| Compound | Symmetry | System | Functional | Result |
|---|---|---|---|---|
| pristine p(2×2)-reconstructed Si(100) with buckled dimers | - | surface Si atom (bonded to 3 Si, and to Hf of the adsorbate; 0.1 Å below the adsorbate-free surface's top heavy atom; one of 2 alike) beside intact adsorbed Hf(NEtMe)4, coverage = 0.42/nm2 | r²SCAN on r²SCAN+rVV10 geometries | ground-state Bader charge of Si -0.03 e; Si Bader charge (core-hole state, incl. hole charge) -1.30 e |
| β-silicon nitride | P6_3/m, No. 176 | P incorporated on the Si sublattice complexed with Hf incorporated on the Si sublattice, in the q = +1 charge state | r2SCAN | q_Bader(Si) averaged over 2 atoms 3.2 Å from the defect center 3.08 e; net Bader charge of one nitrogen atom located 3.3 Å from the centre of the defect -2.30 e; net Bader charge of one silicon atom located 3.4 Å from the centre of the defect 3.09 e; q_Bader(Si) averaged over 2 atoms 4.2 Å from the defect center 3.09 e |
| 4H-SiC | P63mc | F on C's site next to Ge on Si's site, 4H polytype, charge -1, on the C site with 4 Si at 1.88 to 1.90 Å and the Si site with 4 C at 1.88 to 1.89 Å, atom: Si with 3 C at 1.85 Å and 3 Si at 2.50 to 2.52 Å, 2.5 Å from the defect | r2SCAN | ground-state Bader charge of Si 1.95 e; defect-induced change in the Bader charge on silicon -0.81 e |